First-principles data

We ran HSE06 on PuNa2SbTe4 (P2/m) and found that its calculated minimum direct energy gap is 1.38 eV. We ran r2SCAN on V3MnGa (C2/m) and found that its ωp is 1.01 eV, its RMS Fermi velocity is 1.26 ×10⁵ m/s, its product of resistivity and mean free path is 65.3 ×10⁻¹⁶ Ω m², its min. plasma freq. is 0.75 eV, its maximum plasma frequency is 1.22 eV and its best-axis ρλ is 47.0 ×10⁻¹⁶ Ω m². When BiCa3Te (Cmce) is calculated with r2SCAN+rVV10, the ΔE_hull is 83 meV/atom, the E_coh per atom is 3.59 eV atom⁻¹, the volumetric mass density is 4.66 g/cm^3 and the energy of formation including the spin-orbit interaction is -1.232 eV atom⁻¹. When Sr2LiIO6 (C2/m) is calculated with r2SCAN + spin-orbit coupling, the hole-band spin splitting is 0.00 meV, the k-linear spin-splitting coefficient of the valence band is 0.00 eV Å, the spin splitting ΔCB is 0.00 meV and the spin-splitting parameter α of the conduction band is 0.00 eV Å. We ran r2SCAN on Fe4Sr2CP3 (Amm2) and found that its E_form is -0.55 eV atom⁻¹. We ran r2SCAN+rVV10 shifted to the HSE06 gap on InBa2SbTe5 (Pnma) and found that its refractive index at 589 nm for light polarized along a is 3.85, its real part of the refractive index for E ∥ b at 589 nm is 4.35 and its refractive index at 589 nm for light polarized along c is 3.51. When LaNiAs (P-6m2) is calculated with r2SCAN, the ωp is 2.19 eV, the RMS Fermi velocity is 3.53 ×10⁵ m/s, the product of resistivity and mean free path is 38.4 ×10⁻¹⁶ Ω m², the min. plasma freq. is 1.08 eV, the maximum plasma frequency is 2.57 eV and the best-axis ρλ is 28.2 ×10⁻¹⁶ Ω m². We ran r2SCAN+U shifted to the HSE06 gap on Ce2InBr8 (C2/m) and found that its refractive index (589 nm, 41° from c) is 1.88, its real part of the refractive index for E ∥ b at 589 nm is 1.99 and its refractive index at 589 nm in a direction 26° from the a axis is 2.19. When Hf2Ga2Al (Fdd2) is calculated with r2SCAN, the modulus of rigidity is 78.9 GPa, the Young's modulus E is 197 GPa, the negative ratio of transverse to axial strain is 0.25, the volumetric mass density is 9.95 g/cm^3, the bulk modulus of elasticity is 130 GPa and the Ranganathan–Ostoja-Starzewski anisotropy index is 0.10. When Ca3PdN (Pm-3m) is calculated with r2SCAN, the electronic DOS at the Fermi energy is 0.47 per eV per atom. When AgNiSr2As4 (Amm2) is calculated with r2SCAN, the perceptual lightness L* is 71, the a* is 3, the color parameter b* is 6 and the CIELAB chroma is 7. We ran r2SCAN on Sr4N2BrCl (P2/m) and found that its per-atom electron population of the occupied N(2p) states is 4.9, its N 2p-band center vs. VBM (occupied states) is -0.33 eV, its per-atom electron population of the occupied Br(4p) states is 5.7, its Br 4p-band center vs. VBM (occupied states) is -4.37 eV, its per-atom electron population of the occupied Cl(3p) states is 5.8 and its Cl 3p-band center vs. VBM (occupied states) is -4.66 eV.